Computed values

compound  space group  system  theory  remark  result
α-tin monoxide  #129  O-site N, in the growth that favours it most, with chemical potentials relative to the elements of -1.03 eV for N and -2.93 eV for O  r²SCAN+rVV10 with HSE06 band edges  an unsure finite-size correction; not checked against measurements  charge-state -1 formation energy (EF at the VB maximum) 1.51 eV; defect formation energy at mid-gap 1.38 eV
4H-silicon carbide  -  C-site Sr, on the 2a site with 4 Si neighbours at a mean 1.89 Å, in the growth that favours it most, with chemical potentials relative to the elements of -0.88 eV for Sr and -0.41 eV for C  r²SCAN with HSE06 band edges  not converged with the cell's size; not checked against measurements  charge-state 0 formation energy (EF at the VB maximum) 13.05 eV; charge-state -1 formation energy (EF at the VB maximum) 15.68 eV; charge-state -2 formation energy (EF at the VB maximum) 19.20 eV
B4 zinc oxide  -  Mo in an interstitial position, in the growth that favours it most, with chemical potentials relative to the elements of -0.07 eV for Mo  r²SCAN with HSE06 band edges  a lower state may be missing; the guest may have taken a host atom's site; an unsure finite-size correction; not checked against measurements  charge-state +6 formation energy (EF at the VB maximum) -4.13 eV; charge-state +5 formation energy (EF at the VB maximum) -3.58 eV
ordered Ga₀.₂₅Al₀.₇₅P  #215  Al-site Mo, an ordered alloy, in the growth that favours it most, with chemical potentials relative to the elements of -1.16 eV for Mo and -1.24 eV for Al  r²SCAN with HSE06 band edges  not checked against measurements  charge-state +2 formation energy (EF at the VB maximum) 1.68 eV; charge-state +1 formation energy (EF at the VB maximum) 1.56 eV; charge-state 0 formation energy (EF at the VB maximum) 2.93 eV; charge-state -1 formation energy (EF at the VB maximum) 4.98 eV; charge-state -2 formation energy (EF at the VB maximum) 7.86 eV; defect formation energy at mid-gap 2.72 eV
ScAl7N8  Cm  interstitial Cl, an ordered alloy, in the growth that favours it most, with chemical potentials relative to the elements of -2.15 eV for Cl  r²SCAN with HSE06 band edges  a lower state may be missing; not converged with the cell's size; the host itself is unstable; the chemical potentials are unsure; the guest may have taken a host atom's site; not checked against measurements  charge-state +2 formation energy (EF at the VB maximum) 3.37 eV
polar orthorhombic zirconia  -  Au in an interstitial position, in the growth that favours it most, with chemical potentials relative to the elements of 0 eV for Au  r²SCAN with HSE06 band edges  a lower state may be missing; an unsure finite-size correction; not checked against measurements  charge-state +4 formation energy (EF at the VB maximum) 0.03 eV
ferroelectric lithium niobate  #161  O-site As, in the growth that favours it most, with chemical potentials relative to the elements of 0 eV for As and -3.46 eV for O  r²SCAN with HSE06 band edges  not checked against measurements  charge-state +3 formation energy (EF at the VB maximum) -6.33 eV; charge-state +2 formation energy (EF at the VB maximum) -2.84 eV; charge-state +1 formation energy (EF at the VB maximum) 0.45 eV; charge-state 0 formation energy (EF at the VB maximum) 4.47 eV; charge-state -1 formation energy (EF at the VB maximum) 8.07 eV
BN (boron nitride)  #216  Ta in an interstitial position, in the growth that favours it most, with chemical potentials relative to the elements of -0.92 eV for Ta  r²SCAN with HSE06 band edges  a lower state may be missing; an unsure finite-size correction; the guest may have taken a host atom's site; not checked against measurements  charge-state +5 formation energy (EF at the VB maximum) 11.69 eV; charge-state +4 formation energy (EF at the VB maximum) 12.54 eV
zinc-blende indium antimonide  #216  In-site Sn, in the growth that favours it most, with chemical potentials relative to the elements of -0.01 eV for Sn and -0.41 eV for In  r²SCAN+rVV10 with HSE06 band edges  an unsure finite-size correction; not checked against measurements  charge-state +1 formation energy (EF at the VB maximum) -0.22 eV; defect formation energy at mid-gap -0.04 eV
ordered Hf₀.₅Zr₀.₅O₂  #65  O-site C, on the 4g site with 1 Hf + 2 Zr neighbours at a mean 2.10 Å, in the growth that favours it most, with chemical potentials relative to the elements of 0 eV for C and -4.62 eV for O  r²SCAN with HSE06 band edges  the host itself is unstable; the chemical potentials are unsure; not checked against measurements  charge-state +4 formation energy (EF at the VB maximum) -6.34 eV; charge-state +3 formation energy (EF at the VB maximum) -3.73 eV; charge-state +2 formation energy (EF at the VB maximum) -0.80 eV; charge-state +1 formation energy (EF at the VB maximum) 2.07 eV; charge-state 0 formation energy (EF at the VB maximum) 4.53 eV; charge-state -1 formation energy (EF at the VB maximum) 7.15 eV
alpha-Al2O3  R-3c  La on Al's site, in the growth that favours it most, with chemical potentials relative to the elements of -1.62 eV for La and -0.1 eV for Al  r²SCAN with HSE06 band edges  not converged with the cell's size; not checked against measurements  charge-state 0 formation energy (EF at the VB maximum) 4.97 eV; defect formation energy at mid-gap 4.97 eV
molybdenite (molybdenum disulfide)  #194  Mo-site B, in the growth that favours it most, with chemical potentials relative to the elements of -0.75 eV for B and -2.38 eV for Mo  r²SCAN+rVV10 with HSE06 band edges  not checked against measurements  charge-state +1 formation energy (EF at the VB maximum) 3.77 eV; charge-state -1 formation energy (EF at the VB maximum) 4.17 eV; charge-state -2 formation energy (EF at the VB maximum) 5.26 eV; defect formation energy at mid-gap 3.43 eV
ordered In₀.₇₅Al₀.₂₅As  #215  Al-site Na, an ordered alloy, in the growth that favours it most, with chemical potentials relative to the elements of -0.9 eV for Na and -1.09 eV for Al  r²SCAN+rVV10 with HSE06 band edges  not checked against measurements  charge-state 0 formation energy (EF at the VB maximum) 2.53 eV; charge-state -2 formation energy (EF at the VB maximum) 3.24 eV
zinc-blende aluminum antimonide  -  Sb-site S, in the growth that favours it most, with chemical potentials relative to the elements of -2.1 eV for S and -0.48 eV for Sb  r²SCAN+rVV10 with HSE06 band edges  not checked against measurements  charge-state +1 formation energy (EF at the VB maximum) 0.32 eV; charge-state 0 formation energy (EF at the VB maximum) 1.82 eV; defect formation energy at mid-gap 1.20 eV
cubic ceria  -  As in an interstitial position, in the growth that favours it most, with chemical potentials relative to the elements of 0 eV for As  r²SCAN with HSE06 band edges + a polaron self-interaction correction  a lower state may be missing; not checked against measurements  charge-state +2 formation energy (EF at the VB maximum) -0.17 eV
GaAl7N8  Cm  Mo on Al's site, an ordered alloy, on the 4b site with 4 N neighbours at a mean 1.89 Å, in the growth that favours it most, with chemical potentials relative to the elements of -0.16 eV for Mo and -2.23 eV for Al  r²SCAN with HSE06 band edges  not checked against measurements  charge-state +2 formation energy (EF at the VB maximum) -1.93 eV; charge-state +1 formation energy (EF at the VB maximum) -0.17 eV; charge-state 0 formation energy (EF at the VB maximum) 3.71 eV; charge-state -1 formation energy (EF at the VB maximum) 8.19 eV; charge-state -2 formation energy (EF at the VB maximum) 13.32 eV; defect formation energy at mid-gap 2.45 eV
ordered In₀.₁₂₅Al₀.₈₇₅N  #8  Al-site Ga, an ordered alloy, on the 2a site with 4 N neighbours at a mean 1.91 Å, with chemical potentials relative to the elements of -1.1 eV for Ga and -3.06 eV for Al  r²SCAN with HSE06 band edges  not checked against measurements  charge-state 0 formation energy (EF at the VB maximum) -0.05 eV; defect formation energy at mid-gap -0.05 eV
α-germanium telluride  -  F in an interstitial position, in the growth that favours it most, with chemical potentials relative to the elements of -3.31 eV for F  r²SCAN+rVV10 with HSE06 band edges  a lower state may be missing; not checked against measurements  charge-state +1 formation energy (EF at the VB maximum) 1.43 eV; charge-state -1 formation energy (EF at the VB maximum) 1.50 eV; defect formation energy at mid-gap 1.14 eV
zircon-type hafnium silicate  -  C in an interstitial position, with the pure elements as reservoirs  HSE06  a lower state may be missing; not checked against measurements  charge-state -2 formation energy (EF at the VB maximum) 16.00 eV
sinoite (disilicon dinitride oxide)  -  Si-site Zr, in the growth that favours it most, with chemical potentials relative to the elements of -1.95 eV for Zr and -0.03 eV for Si  r²SCAN with HSE06 band edges + a polaron self-interaction correction  not converged with the cell's size; not checked against measurements  charge-state +1 formation energy (EF at the VB maximum) 1.95 eV
B-tantalum pentoxide  -  Al in an interstitial position, in the growth that favours it most, with chemical potentials relative to the elements of -2 eV for Al  r²SCAN with HSE06 band edges  a lower state may be missing; not checked against measurements  charge-state +3 formation energy (EF at the VB maximum) -10.73 eV; defect formation energy at mid-gap -3.62 eV
zinc-blende ZnTe  -  Zn-site La, in the growth that favours it most, with chemical potentials relative to the elements of -3.13 eV for La and -0.03 eV for Zn  r²SCAN+rVV10 with HSE06 band edges  not checked against measurements  charge-state +1 formation energy (EF at the VB maximum) 0.98 eV; defect formation energy at mid-gap 2.14 eV
alpha-germanium selenide  #62  Ni in an interstitial position, in the growth that favours it most, with chemical potentials relative to the elements of -0.59 eV for Ni  r²SCAN+rVV10 with HSE06 band edges  a lower state may be missing; the defect may not keep this charge in a larger cell; not checked against measurements  charge-state +3 formation energy (EF at the VB maximum) 1.07 eV
rutile (titanium dioxide)  -  Ta in an interstitial position, in the growth that favours it most, with chemical potentials relative to the elements of -1.66 eV for Ta  r²SCAN with HSE06 band edges  a lower state may be missing; an unsure finite-size correction; the guest may have taken a host atom's site; not checked against measurements  charge-state +5 formation energy (EF at the VB maximum) -13.52 eV; defect formation energy at mid-gap -5.08 eV
HfO₂ (hafnium oxide)  #137  Hf-site Ca, in the growth that favours it most, with chemical potentials relative to the elements of -5.88 eV for Ca and -9.07 eV for Hf  r²SCAN with HSE06 band edges  not checked against measurements  charge-state 0 formation energy (EF at the VB maximum) 3.12 eV; charge-state -2 formation energy (EF at the VB maximum) 5.61 eV; defect formation energy at mid-gap -0.76 eV
2H-tungsten disulfide  #194  Al in an interstitial position, in the growth that favours it most, with chemical potentials relative to the elements of -1.09 eV for Al  r²SCAN+rVV10 with HSE06 band edges + a hydrogenic model with r²SCAN's band mass  a lower state may be missing; not checked against measurements  charge-state 0 formation energy (EF at the VB maximum) 3.90 eV
wurtzite cadmium selenide  #186  W in an interstitial position, in the growth that favours it most, with chemical potentials relative to the elements of 0 eV for W  r²SCAN+rVV10 with HSE06 band edges  a lower state may be missing; not checked against measurements  charge-state +2 formation energy (EF at the VB maximum) 2.83 eV
α-Si3N4  P31c  Er on Si's site, on the 6c site with 4 N neighbours at a mean 1.74 Å, in the growth that favours it most, with chemical potentials relative to the elements of -3.09 eV for Er and -1.6 eV for Si  r²SCAN with HSE06 band edges  not converged with the cell's size; an unsure finite-size correction; the guest's 4f shell is frozen; not checked against measurements  charge-state +3 formation energy (EF at the VB maximum) 3.77 eV
cubic dysprosium oxide  -  Dy-site Mo, on the 8a site with 6 O neighbours at a mean 2.28 Å, in the growth that favours it most, with chemical potentials relative to the elements of -0.26 eV for Mo and -4.51 eV for Dy  r²SCAN with HSE06 band edges  the guest's 4f shell is frozen; not checked against measurements  charge-state +3 formation energy (EF at the VB maximum) -7.06 eV; charge-state +2 formation energy (EF at the VB maximum) -4.98 eV; charge-state +1 formation energy (EF at the VB maximum) -2.20 eV; charge-state 0 formation energy (EF at the VB maximum) 1.09 eV; charge-state -1 formation energy (EF at the VB maximum) 6.51 eV; defect formation energy at mid-gap 0.47 eV
YAl3N4  Cm  Mo on Y's site, an ordered alloy, in the growth that favours it most, with chemical potentials relative to the elements of 0 eV for Mo and -2.6 eV for Y  r²SCAN with HSE06 band edges  the host itself is unstable; the chemical potentials are unsure; an unsure finite-size correction; not checked against measurements  charge-state +3 formation energy (EF at the VB maximum) -5.54 eV
rhombohedral aluminum fluoride  -  Cr in an interstitial position, in the growth that favours it most, with chemical potentials relative to the elements of 0 eV for Cr  r²SCAN with HSE06 band edges  a lower state may be missing; an unsure finite-size correction; the guest may have taken a host atom's site; not checked against measurements  charge-state +3 formation energy (EF at the VB maximum) -11.94 eV
zinc-blende Ge₀.₅Si₀.₅  -  W in an interstitial position, in the growth that favours it most, with chemical potentials relative to the elements of -0.93 eV for W  r²SCAN with HSE06 band edges  a lower state may be missing; the defect may not keep this charge in a larger cell; not checked against measurements  charge-state +2 formation energy (EF at the VB maximum) 4.79 eV; charge-state -1 formation energy (EF at the VB maximum) 6.25 eV